DFT results

HfTi2N3 (P21/m, No. 11) by DFT (PBEsol) => electronic DOS in a window of about ±0.4 eV centered on the Fermi energy 0.379 states/eV per atom, isotropic shear modulus μ (Hill approximation) 181.5 GPa, Young's modulus E in the Hill approximation 448.4 GPa, Poisson's ratio (Voigt–Reuss–Hill average) 0.235, aggregate compressional wave velocity V_P 7.763 km s⁻¹, transverse acoustic velocity v_T in polycrystalline form 4.567 km s⁻¹
LuCu2Si (Cmcm, No. 63) by r2SCAN meta-GGA => mass density 8.864 g/cm^3, nearest-neighbor distance averaged over all atoms 2.534 angstrom, unit-cell edge length a 3.931 angstrom, cell length b 9.788 angstrom, unit cell dimension c 6.430 angstrom, average of the 17 shortest interatomic distances from the Lu site 3.092 angstrom